Computed values

chromium at the Σ5 (310)[001] symmetric tilt grain boundary in fcc copper, solute coverage of one atom per 0.81 nm² | PBEsol (remark: only its sign in r2SCAN was checked against measurements) | Rice-Wang change in the work of separation per solute atom (negative if embrittling) (solute at its most stable site on either fracture surface) 0.61 eV